Calculated properties

Compound  System  Method  Remark  Isotropic hyperfine coupling to arsenic-75 [MHz]  Axial component T of the As-75 hyperfine tensor (A∥ = a$_{iso}$ + 2T) [MHz]
GaAs (gallium(III) arsenide)  nitrogen–hydrogen defect pair (N$_{As}$–H$_{i}$), charge 0, spin 1/2, about C3v symmetry, nucleus: As with 4 Ga at 2.45 to 2.48 Å, 8.4 Å from the atom with the most spin, mean of 6 alike  DD-PBE0 on HSE06 geometries  the isotropic part lacks core polarization  5.52  0.39